| formula | case | functional | remark | result |
|---|---|---|---|---|
| Pt(111) with adsorbed Al(CH3) | - | rev-vdW-DF2 | this method missed its lab check | energy of formation from Al(s), CH4(g) and H2(g) -2.00 eV |
| bare Mo(110) | I atom (bonded to Hf, and to Mo of the surface) of intact adsorbed HfI4, coverage 0.89 per nm² | r²SCAN ΔSCF on r²SCAN+rVV10 geometries | not checked against measurements; partly dissociated, with a bond stretched by over 18% | I 3d5/2 XPS chemical shift referenced to I bonded to Hf in the free HfI4 molecule after addition of the adsorbate-free surface's work function -1.67 eV; initial-state contribution to the I 3d5/2 core-level shift relative to I bonded to Hf in gas-phase HfI4, with the work function of the adsorbate-free surface added 0.58 eV; I 3d5/2 final-state shift (screening part only) vs. Hf-bonded I in HfI4(g), after adding the adsorbate-free surface work function -2.25 eV |